DFT results

When an O atom (bonded to 2 Ga and 1 Zn; 3.36 Å from the defect) at an O vacancy (charge 0; the missing O was bonded to 2 Ga and 1 Zn; nearest metals Ga at 1.4 Å, Ga at 1.5 Å, Zn at 2.1 Å, Zn at 3.1 Å and Ga at 3.1 Å) in amorphous Ga-Zn oxide (Ga:Zn = 2:1) is calculated with r2SCAN meta-GGA (remark: such values missed their lab check; a learned potential made the glass), the quadrupole coupling C_Q of ¹⁷O is 5.86 MHz and the field-gradient asymmetry η is 0.81.